Calculated properties

According to G0W0@ωB97X-D3(BJ)//ωB97X-D3(BJ), gaseous Si(NMe2)3(OEt) (name: tris(dimethylamino)(ethoxy)silane) (remark: not checked against measurements) has a binding energy of occupied level 17 (counted from the highest, with levels of like energy grouped) of 20.1 eV, a binding energy of occupied level 18 (counted from the highest, with levels of like energy grouped) of 21.1 eV, a binding energy of occupied level 19 (counted from the highest, with levels of like energy grouped) of 22.7 eV, a binding energy of occupied level 20 (counted from the highest, with levels of like energy grouped) of 23.9 eV, a binding energy of occupied level 21 (counted from the highest, with levels of like energy grouped) of 27.5 eV and a binding energy of occupied level 22 (counted from the highest, with levels of like energy grouped) of 30.7 eV.